DFT results

r2SCAN predicts that tetragonal CuPd5Sc4 [P4/mmm] has an average atomic basin volume of scandium from Bader analysis of 10.6 Å3, an average atomic basin volume of palladium from Bader analysis of 22.6 Å3 and an average atomic basin volume of copper from Bader analysis of 12.8 Å3. r2SCAN predicts that orthorhombic GaYSi [Imma] has a real part of the dielectric function at 633 nm of -2.8 and an ε″(633 nm) of 24. r2SCAN gives tetragonal Al2Ag2Ba [P4/nmm] an imaginary dielectric function ε_2 (interband only) at 3 eV of 4.8 and an imaginary dielectric function ε_2 (interband only) at 5 eV of 4.7. r2SCAN+rVV10 predicts that triclinic P5N5Br10 [P-1] has an electron occupation of the 3p subshell per phosphorus atom of 1.7, a centre of gravity of the occupied P 3p states with respect to the top of the valence band of -5.55 eV, an electron occupation of the 2p subshell per nitrogen atom of 4.4, a centre of gravity of the occupied N 2p states with respect to the top of the valence band of -3.04 eV, an electron occupation of the 4p subshell per bromine atom of 5.2 and a centre of gravity of the occupied Br 4p states with respect to the top of the valence band of -1.71 eV.